When the (01-12) face of Sc4Ir3Zn in R-3m (top layer half a plane of Ir, then 2 Sc) is calculated with r2SCAN meta-GGA, the WF is 3.65 eV. When the (10-11) face of Mg2Ga in P-62c (top layer Mg, then Mg and Ga) is calculated with r2SCAN meta-GGA, the WF is 3.66 eV. When the (031) face of Sc3Si5 in Fdd2 (top layer 2 Si, then 3 Sc) is calculated with r2SCAN meta-GGA, the WF is 4.09 eV. When the (100) face of ZrNi4In in F-43m (top layer half a plane of Zr, then 2 Ni) is calculated with r2SCAN meta-GGA, the WF is 3.79 eV. We ran r2SCAN meta-GGA on the (100) face of Heusler Cu2TiIn in Fm-3m (top layer TiIn, then 2 Cu) and found that its WF is 4.16 eV. When the (001) face of HfCuGe2 in P4/nmm (top layer 2 Ge, then Hf) is calculated with r2SCAN meta-GGA, the WF is 5.10 eV. When the (100) face of Ta2P in Pnnm (top layer P, then Ta) is calculated with r2SCAN meta-GGA, the WF is 4.41 eV. We ran r2SCAN meta-GGA on the (001) face of TaW in Imma (top layer W, then Ta) and found that its WF is 4.88 eV.